DFT results

We ran r2SCAN on Nb2TaV2 (Cm) and found that its mean separation ⟨d⟩ between niobium and its 8 closest neighbors is 2.783 Å and its mean separation ⟨d⟩ between vanadium and its 8 closest neighbors is 2.723 Å.